Mn₂CuSbSe₄ (Cm) | PBEsol | average volume per atom: 23 Å3/atom